DFT results

At the HSE06 on r²SCAN geometries level, an O atom (bonded to 2 In and 2 Zn; 3.79 Å from the defect) at an O vacancy (charge 0; the missing O was bonded to 2 In, 1 Ga and 1 Zn; nearest metals Zn at 1.8 Å, Ga at 1.9 Å, In at 2.6 Å, In at 2.6 Å and Ga at 3.3 Å) in low-density amorphous InGaZnO<sub>4</sub> (4.75 g/cm³) (remark: such values missed their lab check; a learned potential made the glass) shows a NQCC C_Q for ¹⁷O of 2.76 MHz.